RPBE run on Mo_Al at the Σ5 (310)[001] STGB of CsCl-type RhAl, 1 solute atom per 0.84 nm² (remark: not checked against measurements) finished: min E_seg vs. substitutional solute in bulk RhAl (E_seg < 0: segregation favored) = -1.19 eV